Calculated properties

* AlInN2(100) [wurtzite (11-20)]/CaSnF6(01-12): r2SCAN+rVV10 W_sep 2.28 J/m2, minimum interfacial distance 1.75 Å, dipole-induced potential shift at the interface -0.44 eV
* B-terminated rhombohedral MoB2-type MoB2(0001)–Cu(111) interface: r2SCAN+rVV10 W_sep 3.29 J/m2, work of adhesion (limited to the metal's work of cohesion) 3.29 J/m2, contact angle θ 39 degrees, interface distance d_int 1.86 Å